DFT (r2SCAN) predicts that the (01-11) surface of Yb2O2Se (space group P-3m1) (ending in O over Yb) has a tensile surface stress τ averaged over in-plane directions of 1.8 N/m.
DFT (r2SCAN) gives a (110) slab of Au1 Ca5 Pt4 (space group P4/mmm, No. 123) (terminated by Au1 Ca5 Pt4 over Au1 Ca5 Pt4) a tensile surface stress τ averaged over in-plane directions of 1.1 N/m.
DFT (r2SCAN) predicts that a (112) slab of Fe2 Ga1 Mn1 (space group I4/mmm, No. 139) (terminated by Fe2 Ga1 Mn1 over Fe2 Ga1 Mn1) has a tensile surface stress τ averaged over in-plane directions of 1.8 N/m.
DFT (r2SCAN) gives the (001) surface of Cu4TiSe4 (space group I-42m) (ending in half a plane of Cu over 2 Se) a tensile surface stress τ averaged over in-plane directions of -0.1 N/m.